DFT results

optB88-vdW predicts that substitutional As on the Se site in TaPtSe₂Te₂ (space group P-3m1) (1 out of 8) has a density of states N(E) averaged over approximately E_F ± 0.4 eV of 0.418 states/eV per atom. r2SCAN meta-GGA gives the (110) surface of TiNbSi4 (space group F222) (4.1 Å film) a vacuum work function of 4.10 eV. DFT (PBEsol) predicts that the (010) surface of BaMgSi (space group Pnma) (11.9 Å film) has an ionization potential (IP) of 3.03 eV. AM05 predicts that neutral Li in an interstitial position in elpasolite Cs₂NaSbCl₆ (supercell of 30 atoms) has a net magnetic moment of the simulation cell (spin only) of 1 μB and a maximum local spin moment of 0.707 μB. v2-sregTM gives substitutional Nb on the Ta site in CrB-type tantalum monoboride (1 out of 14) a density of states N(E) averaged over approximately E_F ± 0.4 eV of 0.212 states/eV per atom. DFT (PBEsol) predicts that a neutral vacancy on the K sublattice (site 2 of 2) in K₂InBiCl₆ (space group R3) (supercell of 30 atoms) (remark: doubtful: the moment doesn't fit the electron count, so bands are partly filled on this k-mesh) has a computed max. energy gap near E_F of 0.953 eV and a computed energy of the lowest unoccupied state relative to the highest occupied state of 0.000 eV. vdW-DF3-opt2 predicts that ZnInSn (space group F-43m) has a density of states N(E) averaged over approximately E_F ± 0.4 eV of 0.453 states/eV per atom. r²SCAN+D3(BJ)-ATM predicts that substitutional P on the O site (3-fold site) in M-type lutetium tantalate (1 out of 16) has a computed energy of the lowest unoccupied state relative to the highest occupied state of 0.823 eV.